DFT results

Al6Ni5 [Immm] by SCAN -> energy of formation -0.73 eV per atom
SnCdPb2Te4 [Imma], ordered Imma structure with 62% unlike-atom pairs by PET-OMat-S (machine-learned potential) -> energy of formation -0.35 eV per atom
ScPtCu2 [P4/mmm] by r²SCAN -> energy of formation -0.52 eV per atom
Mg2SiO4 [Cmc21] by SevenNet-0 (machine-learned potential) -> energy of formation -2.64 eV per atom [measured: Mg2SiO4 (forsterite, Pnma): formation enthalpy = -2173 kJ/mol (298.15 K)]
CdZnBa4 [P4/nmm] by GGA-PBEsol -> energy of formation -0.17 eV per atom
Cd2Zn2Se3Te [P3m1] by BEEF-vdW -> energy of formation -0.56 eV per atom
InNi5 [P-62m] by r²SCAN (remark: doubtful: it includes the strain energy of another functional's geometry) -> energy of formation 0.01 eV per atom
Co5Pd4Fe4 [I4/m] by PET-OMat-S (machine-learned potential) -> energy of formation -0.01 eV per atom
Ag4Au5 [I4/mmm] by PET-MAD-S 1.6 (machine-learned potential) -> energy of formation -0.04 eV per atom
Co2La2CSi2 [C2/m] by PET-OMat-S (machine-learned potential) -> energy of formation -0.61 eV per atom
SnAgNi2 [Amm2] by GGA-PBEsol -> energy of formation -0.03 eV per atom
Sn3NbSe7Te [P3m1] by PET-MAD-S 1.6 (machine-learned potential) (remark: doubtful: it includes the strain energy of another functional's geometry) -> energy of formation -0.29 eV per atom
Au4In [Imma] by PET-OMat-S (machine-learned potential) -> energy of formation -0.10 eV per atom
SnPbSe2 [Amm2] by PET-OMAD-S (machine-learned potential) (remark: doubtful: it includes the strain energy of another functional's geometry) -> energy of formation -0.46 eV per atom
Fe2O3 [Ia-3] by GGA-PBEsol (remark: doubtful) -> energy of formation -1.19 eV per atom [measured: Fe2O3 (α, R-3c): formation enthalpy = -1.708 eV/atom (298 K)]
Co2NbTiSi4 [P-4m2] by SevenNet-0 (machine-learned potential) -> energy of formation -0.44 eV per atom